First-principles data

Crystal; Symmetry; System; Theory; Remark; E_surf [J m⁻²]
Ti₂BN; Pmma, no. 51; (100)-oriented surface; r2SCAN meta-GGA; -; 3.0
Tl2ThTe3; Fddd; (103) surface; r2SCAN+rVV10; -; 0.4
CaPd5; P6/mmm; (11-20) surface; r2SCAN meta-GGA; -; 1.4
Rb₄AsCl₃; P2₁, no. 4; (101̄)-oriented surface; r2SCAN+rVV10; -; 0.2
Al₃F₁₁; P2₁/c, no. 14; (001)-oriented surface; r2SCAN meta-GGA; -; 0.8
Pt₆IrNbB; P4/mcc, no. 124; (100)-oriented surface; r2SCAN+rVV10; -; 2.0
Pt2BP7F24; Pm; (100) surface; r2SCAN+rVV10; -; 0.1
RbScAl4CSe6; F-43m; (110) surface; r2SCAN+rVV10; -; 0.8
Pb₄Ac₃; Cmcm, no. 63; (113)-oriented surface; r2SCAN+rVV10; -; 0.8
Pa₂ThCsO₃N₃; C2/m, no. 12; (001)-oriented surface; r2SCAN+rVV10; may be polar; 0.8
CoMo₃Ti₄; R3̄m, no. 166; (101̄4)-oriented surface; r2SCAN meta-GGA; -; 2.4
Al₄Ca₇Ge₆; Cmmm, no. 65; (010)-oriented surface; r2SCAN meta-GGA; -; 0.5
ferroelectric KDP (potassium dihydrogen phosphate); -; (111)-oriented surface; r2SCAN meta-GGA; -; 0.3
GaSi₃C₃N; Pm, no. 6; (011)-oriented surface; r2SCAN meta-GGA; may be polar; 2.5
SnNi₄Y; Cmmm, no. 65; (131)-oriented surface, spin-paired calculation; r2SCAN meta-GGA; -; 1.6
Na₂Sr₄O₁₀; C2/m, no. 12; (102̄)-oriented surface; r2SCAN meta-GGA; perhaps lowered by a distortion; 0.4
TmZrGe4; Amm2; (102) surface; r2SCAN meta-GGA; -; 1.1
Cd₂MgSe₂S; Cmc2₁, no. 36; (100)-oriented surface; r2SCAN+rVV10; -; 0.5
Re₃Hf₃N; Fd3̄m, no. 227; (110)-oriented surface; r2SCAN meta-GGA; -; 2.8
Sr₁₁P₆O₂; Ibam, no. 72; (011)-oriented surface; r2SCAN meta-GGA; -; 0.7
Ga₂ZnTeSe₃; P1, no. 1; (100)-oriented surface; r2SCAN+rVV10; may be polar; 0.6
Zn₁₂CuTlS₁₄; R3, no. 146; (112̄0)-oriented surface; r2SCAN meta-GGA; -; 0.6
GaZn₃Ir₄; Im3̄m, no. 229; (321)-oriented surface; r2SCAN meta-GGA; -; 2.2
B2 osmium monosilicide; -; (100)-oriented surface; r2SCAN meta-GGA; -; 2.0
NiZnP; F-43m; (311) surface, no spin; r2SCAN meta-GGA; -; 0.9
PdS2; C2/c; (112) surface; r2SCAN+rVV10; may be polar; 1.0
Ti2VO5; Cmcm; (110) surface; r2SCAN meta-GGA; -; 0.9
Mn₂Mg₅O₈; Immm, no. 71; (001)-oriented surface; r2SCAN+U; may be polar; 1.1
Cd₄Ba₄Ge₁₉; I4̄3m, no. 217; (211)-oriented surface; r2SCAN meta-GGA; may be polar; 0.7
TiScN₂; R3̄m, no. 166; (101̄4)-oriented surface; r2SCAN meta-GGA; -; 1.4
Ni6IrZn3Ga2; Pmmm; (211) surface, no spin; r2SCAN meta-GGA; -; 1.9
MoZr₃N₆; Ia3̄, no. 206; (111)-oriented surface; r2SCAN meta-GGA; -; 1.0